compound  case  method  remark  Bader charge of the attacked Ti [e]  Bader charge of the leaving O [e]
vitreous TiO2  reaction Ti-O + H2O → Ti-OH + H-O of one molecule with one Ti-O bond, single representative site, r(Ti–O) = 2.02 Å, 6 O on the target Ti, 3 Ti on the leaving O, angles to the bond 101°/138°, before the molecule is introduced  r2SCAN+rVV10  a learned potential made the glass  2.34  -1.18